r2SCAN+rVV10 run on pristine W(110), surface W atom (bonded to 10 W, and to Cl of the adsorbate; level with the adsorbate-free surface's top heavy atom; one of 2 alike) beside reacted ClF3 (split into Cl (on W) and 3 × F (on W)), coverage 0.88 per nm² (remark: other products may be lower) finished: smallest bond length d(W–W) = 2.62 Å, maximum bond distance r_max(W–W) = 3.19 Å, tungsten–chlorine bond distance to the adsorbate = 2.48 Å